Simulation summary

When a PbFI/BiTeCl van der Waals heterostructure is calculated with r²SCAN+rVV10, the Eb is 9.07 meV/Å² and the interlayer separation is 3.50 Å. When Pm-3m Ti3AlN(100) on Pm-3m ScF3(100) is calculated with r²SCAN+rVV10 with HSE06 band edges (remark: this method failed a lab check: a barrier's change between two metals on one substrate), the n-SBH is 2.28 eV and the p-SBH is 6.51 eV.